Calculated properties

According to HSE06 on r2SCAN+rVV10 geometries, a CuInP2S6-type monolayer of CuInP2S6 (at +2% biaxial strain, in a form with no polar shift, on the polar form's lattice) (remark: not checked against measurements) has a total energy referenced to the polar configuration of 295.22 meV per 10-atom cell.